Simulation summary

Formula  Symmetry  Case  Method  Remark  Result
Zr6Fe7  R-3m  (10-11) surface, 8.5 Å film  DFT (r2SCAN)  -  DOS within ~0.2 eV of EF 0.958 states/eV per atom; spin polarisation near the Fermi level -14.18 %; maximum site-projected spin moment 2.659 μ_B
Al2Mn2V3  R-3m, no. 166  -  DFT-PBEsol  -  bulk modulus 192 GPa
CdCu2Ca5  Fmmm, no. 69  -  r2SCAN+SOC  -  DOS within ~0.4 eV of EF 0.654 states/eV per atom
CaPtAl  P4/nmm  (100) surface, 4.2 Å film  AM05  doubtful: it includes the strain energy of another functional's geometry  γ_surf 1.15 J m⁻²
Ba2FeTaO6 (barium iron tantalate)  Fm-3m, no. 225  tin incorporated on the iron sublattice, substituted fraction x = 1/4  r2SCAN+rVV10  not the ground state  total magnetic moment per cell 14 μ_B; maximum site-projected spin moment 3.957 μ_B
YPSe4  P-1  sheet, 2 layers  r2SCAN+D3(BJ)  -  average electron effective mass 0.79 m₀
GaP (gallium(III) phosphide)  R-3m, no. 166  neutral missing gallium atom, supercell size: 28 atoms  DFT (r2SCAN)  -  average outward displacement of the defect's nearest neighbors 0.010 Å; greatest distance moved by any host atom 0.496 Å
Ni7Si  Fm-3m, no. 225  aluminum incorporated on the silicon sublattice, substituted fraction x = 1/4  MACE-MPA-0 (machine-learned potential)  -  ΔE_sub -0.01 eV